Calculations on monoclinic Ba<sub>7</sub>Sc<sub>7</sub>F<sub>34</sub> [C2/m, monoclinic] with r²SCAN yield an average volume per atom of 16.1 A^3/atom.

With r²SCAN, we obtain for RaBiO3 [C2/m] a theoretical E<sub>g</sub> (direct) of 1.23 eV and a theoretical band-gap energy (incl. SOC) of 0.00 eV.

Calculations on orthorhombic Tl<sub>5</sub>AsS<sub>4</sub>Cl<sub>2</sub> [Amm2, orthorhombic] with HSE06 yield a theoretical E<sub>g</sub> (direct) of 2.07 eV, a theoretical band-gap energy (incl. SOC) of 1.82 eV and a theoretical direct band gap with SOC of 1.97 eV.

With r²SCAN, we obtain for A15-type V<sub>3</sub>Ge a CIE 1976 lightness of 82, a CIE 1976 a* coordinate of 1, a CIELAB yellow-blue coordinate b* of 1 and a colour coordinate C* (CIELAB) of 1.